Y2IrAuGa4 (Amm2) was studied in r2SCAN, where its mean Y Bader volume equals 15.2 Å^3, its mean Ir Bader volume equals 25.0 Å^3, its mean Au Bader volume equals 24.6 Å^3 and its mean Ga Bader volume equals 17.1 Å^3. Within r2SCAN+rVV10, Br6CaRbY (P-31c, #163) is found to have a mean Rb Bader volume of 29.6 Å^3, a mean Ca Bader volume of 13.7 Å^3, a mean Y Bader volume of 14.8 Å^3 and a mean Br Bader volume of 44.2 Å^3. BaF6Nb (P-1, #2) was studied in r2SCAN, where its mean Ba Bader volume equals 23.3 Å^3, its mean Nb Bader volume equals 10.4 Å^3 and its mean F Bader volume equals 14.0 Å^3. Within r2SCAN, CsTcF6 (R-3m) is found to have a mean Cs Bader volume of 35.4 Å^3, a mean Tc Bader volume of 9.2 Å^3 and a mean F Bader volume of 17.1 Å^3. CrGeMo2 (P4_2/mmc, #131) was studied in r2SCAN, where its mean Mo Bader volume equals 15.2 Å^3, its mean Cr Bader volume equals 11.7 Å^3 and its mean Ge Bader volume equals 15.9 Å^3. BiFO3Te (Pca2_1, #29) was studied in r2SCAN, where its mean Bi Bader volume equals 17.2 Å^3, its mean Te Bader volume equals 17.6 Å^3, its mean O Bader volume equals 14.1 Å^3 and its mean F Bader volume equals 14.1 Å^3. MgO8Ru2Tl (C2/m, #12) was studied in r2SCAN, where its mean Tl Bader volume equals 28.1 Å^3, its mean Mg Bader volume equals 4.7 Å^3, its mean Ru Bader volume equals 12.4 Å^3 and its mean O Bader volume equals 16.8 Å^3. TlBiVCl6 (P-31c) was studied in r2SCAN+U+rVV10, where its mean Tl Bader volume equals 32.7 Å^3, its mean Bi Bader volume equals 20.5 Å^3, its mean V Bader volume equals 11.5 Å^3 and its mean Cl Bader volume equals 32.7 Å^3.